DFT results

Task: estimate the r2SCAN+rVV10 result for CuNiMnTe3 [P21/m].
Answer: ωp 2.78 eV, rms Fermi velocity ⟨v_F²⟩^(1/2) 4.01 ×10⁵ m/s, product of resistivity and mean free path 26.8 ×10⁻¹⁶ Ω m², minimum plasma frequency 1.76 eV, Drude plasma energy (maximum over directions) 3.84 eV and resistivity scaling figure of merit ρλ for the best axis 15.0 ×10⁻¹⁶ Ω m²

Q: What does DFT-r2SCAN give for MgNi3B [Pm-3m]?
A: The ωp is 3.94 eV, the rms Fermi velocity ⟨v_F²⟩^(1/2) is 3.23 ×10⁵ m/s, the product of resistivity and mean free path is 12.3 ×10⁻¹⁶ Ω m² and the spin polarization of the current is 46 %.

Task: estimate the DFT-r2SCAN result for Zr2Mn3Fe [Ama2].
Answer: ωp 1.43 eV, rms Fermi velocity ⟨v_F²⟩^(1/2) 1.23 ×10⁵ m/s, product of resistivity and mean free path 31.9 ×10⁻¹⁶ Ω m², minimum plasma frequency 1.23 eV, Drude plasma energy (maximum over directions) 1.72 eV and resistivity scaling figure of merit ρλ for the best axis 22.7 ×10⁻¹⁶ Ω m²

Task: estimate the DFT-r2SCAN result for Fe6NiIr [Cmmm].
Answer: ωp 4.85 eV, rms Fermi velocity ⟨v_F²⟩^(1/2) 4.86 ×10⁵ m/s, product of resistivity and mean free path 14.3 ×10⁻¹⁶ Ω m², minimum plasma frequency 4.54 eV, Drude plasma energy (maximum over directions) 5.18 eV and resistivity scaling figure of merit ρλ for the best axis 11.5 ×10⁻¹⁶ Ω m²

Q: What does DFT-r2SCAN give for Ca2Ni12Si7 [P-6]?
A: The ωp is 2.52 eV, the rms Fermi velocity ⟨v_F²⟩^(1/2) is 2.31 ×10⁵ m/s, the product of resistivity and mean free path is 19.7 ×10⁻¹⁶ Ω m², the minimum plasma frequency is 2.01 eV, the Drude plasma energy (maximum over directions) is 3.31 eV and the resistivity scaling figure of merit ρλ for the best axis is 12.4 ×10⁻¹⁶ Ω m².

Q: What does DFT-r2SCAN give for ScZr3C2 [P-3m1]?
A: The ωp is 2.32 eV, the rms Fermi velocity ⟨v_F²⟩^(1/2) is 2.70 ×10⁵ m/s, the product of resistivity and mean free path is 25.6 ×10⁻¹⁶ Ω m², the minimum plasma frequency is 2.23 eV, the Drude plasma energy (maximum over directions) is 2.51 eV and the resistivity scaling figure of merit ρλ for the best axis is 22.9 ×10⁻¹⁶ Ω m².

Q: What does DFT-r2SCAN give for La5Co2Te [I4/mcm]?
A: The ωp is 2.07 eV, the rms Fermi velocity ⟨v_F²⟩^(1/2) is 2.31 ×10⁵ m/s, the product of resistivity and mean free path is 30.9 ×10⁻¹⁶ Ω m², the minimum plasma frequency is 1.50 eV, the Drude plasma energy (maximum over directions) is 2.30 eV and the resistivity scaling figure of merit ρλ for the best axis is 26.5 ×10⁻¹⁶ Ω m².

Q: What does DFT-r2SCAN give for YPd15Sn4 [P4/mmm]?
A: The ωp is 2.15 eV, the rms Fermi velocity ⟨v_F²⟩^(1/2) is 4.99 ×10⁵ m/s, the product of resistivity and mean free path is 54.3 ×10⁻¹⁶ Ω m², the minimum plasma frequency is 1.57 eV, the Drude plasma energy (maximum over directions) is 2.40 eV and the resistivity scaling figure of merit ρλ for the best axis is 44.4 ×10⁻¹⁶ Ω m².

Q: What does DFT-r2SCAN give for BaPdAs2 [Cmcm]?
A: The ωp is 3.73 eV, the rms Fermi velocity ⟨v_F²⟩^(1/2) is 6.55 ×10⁵ m/s, the product of resistivity and mean free path is 24.5 ×10⁻¹⁶ Ω m², the minimum plasma frequency is 2.05 eV, the Drude plasma energy (maximum over directions) is 4.76 eV and the resistivity scaling figure of merit ρλ for the best axis is 16.1 ×10⁻¹⁶ Ω m².

Q: What does DFT-r2SCAN give for Fe6Ge2C [P4/mmm]?
A: The ωp is 2.78 eV, the rms Fermi velocity ⟨v_F²⟩^(1/2) is 2.77 ×10⁵ m/s, the product of resistivity and mean free path is 18.9 ×10⁻¹⁶ Ω m², the minimum plasma frequency is 1.98 eV, the Drude plasma energy (maximum over directions) is 3.10 eV and the resistivity scaling figure of merit ρλ for the best axis is 15.3 ×10⁻¹⁶ Ω m².

Task: estimate the DFT-r2SCAN result for Ni4Cu4Ga [I4/mmm].
Answer: ωp 4.48 eV, rms Fermi velocity ⟨v_F²⟩^(1/2) 4.05 ×10⁵ m/s, product of resistivity and mean free path 11.1 ×10⁻¹⁶ Ω m², minimum plasma frequency 3.98 eV, Drude plasma energy (maximum over directions) 4.72 eV and resistivity scaling figure of merit ρλ for the best axis 10.6 ×10⁻¹⁶ Ω m²

Task: estimate the DFT-r2SCAN result for NdOs2B2 [Fddd].
Answer: ωp 2.81 eV, rms Fermi velocity ⟨v_F²⟩^(1/2) 3.64 ×10⁵ m/s, product of resistivity and mean free path 25.1 ×10⁻¹⁶ Ω m², minimum plasma frequency 1.96 eV, Drude plasma energy (maximum over directions) 3.18 eV and resistivity scaling figure of merit ρλ for the best axis 20.9 ×10⁻¹⁶ Ω m²

Q: What does DFT-r2SCAN give for BaRhGa2 [Cmcm]?
A: The ωp is 3.80 eV, the rms Fermi velocity ⟨v_F²⟩^(1/2) is 5.09 ×10⁵ m/s, the product of resistivity and mean free path is 19.1 ×10⁻¹⁶ Ω m², the minimum plasma frequency is 2.65 eV, the Drude plasma energy (maximum over directions) is 4.41 eV and the resistivity scaling figure of merit ρλ for the best axis is 16.0 ×10⁻¹⁶ Ω m².

Task: estimate the r2SCAN+rVV10 result for SrCaCuTe3 [Cmcm].
Answer: ωp 1.99 eV, rms Fermi velocity ⟨v_F²⟩^(1/2) 2.89 ×10⁵ m/s, product of resistivity and mean free path 37.3 ×10⁻¹⁶ Ω m², minimum plasma frequency 1.21 eV, Drude plasma energy (maximum over directions) 2.63 eV and resistivity scaling figure of merit ρλ for the best axis 22.7 ×10⁻¹⁶ Ω m²

Task: estimate the DFT-r2SCAN result for Mg2Pd3Cu [P-3m1].
Answer: ωp 4.73 eV, rms Fermi velocity ⟨v_F²⟩^(1/2) 6.17 ×10⁵ m/s, product of resistivity and mean free path 16.1 ×10⁻¹⁶ Ω m², minimum plasma frequency 3.88 eV, Drude plasma energy (maximum over directions) 5.10 eV and resistivity scaling figure of merit ρλ for the best axis 14.4 ×10⁻¹⁶ Ω m²

Q: What does DFT-r2SCAN give for Si3C [P-4m2]?
A: The ωp is 1.41 eV, the rms Fermi velocity ⟨v_F²⟩^(1/2) is 3.92 ×10⁵ m/s, the product of resistivity and mean free path is 105 ×10⁻¹⁶ Ω m², the minimum plasma frequency is 1.07 eV, the Drude plasma energy (maximum over directions) is 1.55 eV and the resistivity scaling figure of merit ρλ for the best axis is 91.0 ×10⁻¹⁶ Ω m².

Q: What does DFT-r2SCAN give for CoInCrS3 [P21/m]?
A: The ωp is 0.97 eV, the rms Fermi velocity ⟨v_F²⟩^(1/2) is 2.28 ×10⁵ m/s, the product of resistivity and mean free path is 124 ×10⁻¹⁶ Ω m², the minimum plasma frequency is 0.18 eV, the Drude plasma energy (maximum over directions) is 1.22 eV and the resistivity scaling figure of merit ρλ for the best axis is 80.8 ×10⁻¹⁶ Ω m².

Task: estimate the DFT-r2SCAN result for NbIn [P21/m].
Answer: ωp 3.26 eV, rms Fermi velocity ⟨v_F²⟩^(1/2) 4.93 ×10⁵ m/s, product of resistivity and mean free path 23.8 ×10⁻¹⁶ Ω m², minimum plasma frequency 2.49 eV, Drude plasma energy (maximum over directions) 3.65 eV and resistivity scaling figure of merit ρλ for the best axis 18.1 ×10⁻¹⁶ Ω m²

Q: What does DFT-r2SCAN give for W9CoAl3C3 [P63/mmc]?
A: The ωp is 3.37 eV, the rms Fermi velocity ⟨v_F²⟩^(1/2) is 3.54 ×10⁵ m/s, the product of resistivity and mean free path is 17.5 ×10⁻¹⁶ Ω m², the minimum plasma frequency is 2.96 eV, the Drude plasma energy (maximum over directions) is 4.07 eV and the resistivity scaling figure of merit ρλ for the best axis is 13.2 ×10⁻¹⁶ Ω m².

Task: estimate the DFT-r2SCAN result for Sr2Ir2Si [C2/c].
Answer: ωp 2.28 eV, rms Fermi velocity ⟨v_F²⟩^(1/2) 3.88 ×10⁵ m/s, product of resistivity and mean free path 39.3 ×10⁻¹⁶ Ω m², minimum plasma frequency 1.40 eV, Drude plasma energy (maximum over directions) 3.16 eV and resistivity scaling figure of merit ρλ for the best axis 22.5 ×10⁻¹⁶ Ω m²

Q: What does DFT-r2SCAN give for TiVB4 [Immm]?
A: The ωp is 5.39 eV, the rms Fermi velocity ⟨v_F²⟩^(1/2) is 5.55 ×10⁵ m/s, the product of resistivity and mean free path is 9.76 ×10⁻¹⁶ Ω m², the minimum plasma frequency is 4.82 eV, the Drude plasma energy (maximum over directions) is 5.72 eV and the resistivity scaling figure of merit ρλ for the best axis is 8.75 ×10⁻¹⁶ Ω m².

Task: estimate the DFT-r2SCAN result for TiPt12Sn3 [P4/mmm].
Answer: ωp 2.04 eV, rms Fermi velocity ⟨v_F²⟩^(1/2) 2.90 ×10⁵ m/s, product of resistivity and mean free path 36.6 ×10⁻¹⁶ Ω m², minimum plasma frequency 1.80 eV, Drude plasma energy (maximum over directions) 2.15 eV and resistivity scaling figure of merit ρλ for the best axis 33.2 ×10⁻¹⁶ Ω m²

Task: estimate the DFT-r2SCAN result for V4GaSnN2 [P-6m2].
Answer: ωp 2.84 eV, rms Fermi velocity ⟨v_F²⟩^(1/2) 2.75 ×10⁵ m/s, product of resistivity and mean free path 20.0 ×10⁻¹⁶ Ω m², minimum plasma frequency 1.20 eV, Drude plasma energy (maximum over directions) 3.37 eV and resistivity scaling figure of merit ρλ for the best axis 14.2 ×10⁻¹⁶ Ω m²

Q: What does DFT-r2SCAN give for LaGeSi [I-4m2]?
A: The ωp is 4.76 eV, the rms Fermi velocity ⟨v_F²⟩^(1/2) is 6.13 ×10⁵ m/s, the product of resistivity and mean free path is 14.7 ×10⁻¹⁶ Ω m², the minimum plasma frequency is 4.54 eV, the Drude plasma energy (maximum over directions) is 5.17 eV and the resistivity scaling figure of merit ρλ for the best axis is 13.3 ×10⁻¹⁶ Ω m².